Computed values

When the etch step HBr(g) → Br (held as an anion, near the surface but with no covalent bond to it) + H (on 1 O) (HBr splitting its H-Br bond, starting over In and O) on bixbyite In2O3(111) hydroxylated with 3.4 bridging OH nm⁻² (1.78 nm² supercell) is calculated with r2SCAN+rVV10, the change in zero-point energy from the separated reactants to the product is 0.15 eV.
When the etch step (*Ge)GeCl3 + Cl(g) → *Ge• + GeCl4(g) (Cl• breaking the last Ge-Ge back bond; once the site has reacted with 2 HCl) on mono-H-terminated Ge(111), one H per top-layer Ge (surface unit cell of 1.25 nm²) is calculated with r2SCAN+rVV10 (remark: its electronic state is in doubt; without the halogen atom's spin-orbit coupling), the reaction ZPE change, ΔZPE_rxn (separated products minus separated reactants) is 0.01 eV.
When the reaction O-H* + SnMe(NMe2)3 → O-SnMe(NMe2)2* + HNMe2 (first ligand exchange) on α-Al2O3(0001) bearing 15.3 bridging OH per nm² (hydroxylated) (1.37 nm² surface cell) is calculated with r2SCAN+rVV10 (remark: other bonds change too), the ΔZPVE from isolated reactants to isolated products is 0.05 eV.
We ran r2SCAN+rVV10 on the etch step (*Si)(*SiH)2Si(OH) + H2O2(g) → (*Si)(*SiH)Si(OH)2 + *SiH(OH) (H2O2 breaking the Si-Si chain bond) on (110) surface of silicon with every outermost atom terminated by a single hydrogen atom (1.25 nm² supercell) and found that its change in zero-point energy from the separated reactants to the product is 0.10 eV.
When the reaction Si2H6(g) → SiH3* + SiH3* (dissociative adsorption; SiH3 goes to the Ga atom and SiH3 to the P atom) at the two atoms of one dimer (bare Ga and bare P) on clean GaP(001)-2×4 with mixed dimers (2.36 nm² cell) is calculated with r2SCAN+rVV10 (remark: the path's product lies well above the lowest), the zero-point energy correction to ΔE_rxn (separated reactants → product) is -0.04 eV.
We ran r2SCAN+rVV10 on the reaction Zn(C2H5)2(g) → ZnC2H5* + C2H5* (dissociative adsorption; ZnC2H5 goes to the Ga rest atom and C2H5 to the Ga adatom) at an adatom and the nearest rest atom (bare Ga and bare Ga) on GaN (0001) surface, 2×2, Ga adatoms, otherwise adsorbate-free (surface cell area 1.05 nm²) (remark: one fragment hasn't reached its own site; other bonds change too) and found that its zero-point vibrational energy (ZPVE) correction to the reaction energy of the product relative to the separated reactants is 0.01 eV.